First-principles data

[DFT-r2SCAN] o-zirconium ruthenium phosphide, [001] axis strained uniaxially by +0.5%: longest distance from P to its first shell of neighbours = 2.763 Å, mean transverse strain = -0.141 %
[PET-OMat-S (machine-learned potential)] ZrTi4N5 (C2/m), [010] axis strained uniaxially by -3%: energy relative to the unstrained cell = 10.73 meV/atom, uniaxial stress, positive in tension = -11.55 GPa